## NbSnS2Se2 in P-3m1, trigonal, +1% biaxial strain in (0001), no Poisson relaxation
PBEsol+DMFT results
largest lasting moment of a d shell in the paramagnet: 0.216 μB
largest instantaneous moment of a d shell: 1.715 μB
mass enhancement of the quasiparticles: 1.158

## FeCoAl2 in I4_1/amd, tetragonal
PBEsol+DMFT results
largest lasting moment of a d shell in the paramagnet: 0.469 μB
largest instantaneous moment of a d shell: 1.661 μB
mass enhancement of the quasiparticles: 1.560

## C6H23N3NiO7Se in P-1, triclinic, lattice fixed to that of C6H23N3NiO7S
PBEsol+DMFT results
largest lasting moment of a d shell in the paramagnet: 1.855 μB
largest instantaneous moment of a d shell: 1.895 μB

## Zr3Ru2Pt in P4/mmm, tetragonal, under biaxial strain of +1% in the (001) plane
PBEsol+DMFT results
largest lasting moment of a d shell in the paramagnet: 0.064 μB
largest instantaneous moment of a d shell: 1.486 μB
mass enhancement of the quasiparticles: 1.050

## Nb2C in P-3m1, +1% biaxial strain in the (11-20) plane
PBEsol+DMFT results
largest lasting moment of a d shell in the paramagnet: 0.051 μB
largest instantaneous moment of a d shell: 1.683 μB
mass enhancement of the quasiparticles: 1.080

## Ti3Mn5Co3Zn in P3m1
PBEsol+DMFT results
largest lasting moment of a d shell in the paramagnet: 0.935 μB
largest instantaneous moment of a d shell: 2.202 μB
mass enhancement of the quasiparticles: 1.611

## Co3NiAl4 in Im-3m, cubic
PBEsol+DMFT results
largest lasting moment of a d shell in the paramagnet: 0.239 μB
largest instantaneous moment of a d shell: 1.326 μB
mass enhancement of the quasiparticles: 1.478

## CaCoZn3 in Pm-3m, cubic
PBEsol+DMFT results
largest lasting moment of a d shell in the paramagnet: 0.090 μB
largest instantaneous moment of a d shell: 1.246 μB
mass enhancement of the quasiparticles: 1.124

## Ti6O in P-31c, +2.4% biaxial strain in the (10-10) plane
PBEsol+DMFT results
largest lasting moment of a d shell in the paramagnet: 0.153 μB
largest instantaneous moment of a d shell: 1.657 μB
mass enhancement of the quasiparticles: 1.258

## Cr5Co3 in Cmmm, orthorhombic
PBEsol+DMFT results
largest lasting moment of a d shell in the paramagnet: 0.382 μB
largest instantaneous moment of a d shell: 2.022 μB
mass enhancement of the quasiparticles: 1.488

## PbRuO3 in Pnma, at 6 GPa
PBEsol+DMFT results
largest lasting moment of a d shell in the paramagnet: 0.772 μB
largest instantaneous moment of a d shell: 1.664 μB
mass enhancement of the quasiparticles: 1.798

## Y3NiCd2 in P-3m1, trigonal
PBEsol+DMFT results
largest lasting moment of a d shell in the paramagnet: 0.119 μB
largest instantaneous moment of a d shell: 1.028 μB
mass enhancement of the quasiparticles: 1.122

## L12-ordered CoPt3, ε_[001] = -0.5%, uniaxial
PBEsol+DMFT results
largest lasting moment of a d shell in the paramagnet: 1.670 μB
largest instantaneous moment of a d shell: 1.943 μB
mass enhancement of the quasiparticles: 3.325

## La3TiAl2O9 in P-3m1
PBEsol+DMFT results
largest lasting moment of a d shell in the paramagnet: 0.902 μB
largest instantaneous moment of a d shell: 1.361 μB

## Ru2IrCo3Ni2 in Pmmm, orthorhombic, under biaxial strain of -1.5% in the (001) plane
PBEsol+DMFT results
largest lasting moment of a d shell in the paramagnet: 0.794 μB
largest instantaneous moment of a d shell: 1.627 μB
mass enhancement of the quasiparticles: 1.816

## Mn4N in Pm-3m, cubic, +3% biaxial strain in (110), no Poisson relaxation
PBEsol+DMFT results
largest lasting moment of a d shell in the paramagnet: 3.431 μB
largest instantaneous moment of a d shell: 3.632 μB

## hexagonal SrNiO3
PBEsol+DMFT results
largest lasting moment of a d shell in the paramagnet: 0.056 μB
largest instantaneous moment of a d shell: 1.175 μB

## Heusler Co2MnGa, ε_[110] = -1.6%, uniaxial
PBEsol+DMFT results
largest lasting moment of a d shell in the paramagnet: 3.207 μB
largest instantaneous moment of a d shell: 3.436 μB

## Nb3AlN2 in P63/mmc
PBEsol+DMFT results
largest lasting moment of a d shell in the paramagnet: 0.105 μB
largest instantaneous moment of a d shell: 1.694 μB
mass enhancement of the quasiparticles: 1.100

## VFeCoGa in F-43m, +0.8% uniaxial strain along [001]
PBEsol+DMFT results
largest lasting moment of a d shell in the paramagnet: 0.544 μB
largest instantaneous moment of a d shell: 1.778 μB
mass enhancement of the quasiparticles: 1.765

## Ti4CoSe8 in C2/m, monoclinic
PBEsol+DMFT results
largest lasting moment of a d shell in the paramagnet: 1.209 μB
largest instantaneous moment of a d shell: 1.619 μB

## PdFe in C2/m, monoclinic
PBEsol+DMFT results
largest lasting moment of a d shell in the paramagnet: 2.634 μB
largest instantaneous moment of a d shell: 2.829 μB

## NaCuMnSe2 in Cm, monoclinic
PBEsol+DMFT results
largest lasting moment of a d shell in the paramagnet: 4.748 μB
largest instantaneous moment of a d shell: 4.775 μB

## Hf2TaNiSi4 in Pmm2, orthorhombic
PBEsol+DMFT results
largest lasting moment of a d shell in the paramagnet: 0.000 μB
largest instantaneous moment of a d shell: 0.965 μB
mass enhancement of the quasiparticles: 1.017